{"compound": "AuLaSe2", "space_group": "Pc", "method": "HSE06", "ΔEf [eV atom⁻¹]": -1.42}
{"compound": "Hf2CaSrO6", "space_group": "I-42m", "method": "MACE-MPA-0 (machine-learned potential)", "ΔEf [eV atom⁻¹]": -3.53}
{"compound": "Cu2AlIr3", "space_group": "P4mm", "method": "PBEsol", "ΔEf [eV atom⁻¹]": -0.17}
{"compound": "Cs2SrZn2S4", "space_group": "C2/m", "method": "vdW-DF2", "ΔEf [eV atom⁻¹]": -1.61}